Simulation summary

With DFT-r2SCAN, we obtain for Fe8Hg3Mn2 (space group P-4m2) (remark: the magnetic order is undecided) a net magnetic moment μ of 0.00 μB per atom.
With DFT-r2SCAN, we obtain for Ac2AsN (space group P21/m) a net magnetic moment μ of 0.00 μB per atom.